First-principles data

clean (110) face of TiO2 in the rutile structure, surface Ti atom (bonded to H and 5 O; 1.0 Å below the adsorbate-free surface's top heavy atom) beside the adsorbed product of the step H2 → H* + H* (H2 dissociates at a bond to H), θ = 0.87 nm⁻²; r²SCAN on r²SCAN+rVV10 geometries (remark: the product may have lower forms; less sure, as electrons probably drifted into a level that the hole pulls down); Bader charge of Ti (with the core hole, counting its charge): 1.97 e